Compound  Space group  Method  Remark  Energy of mixing from Cs2AlF5 and Cs2AlH5 in the P4/mmm structure [meV/atom]
AlCs2F4H  P4/mmm  DFT (LDA)  doubtful: it includes the strain energy of another functional's geometry  24.09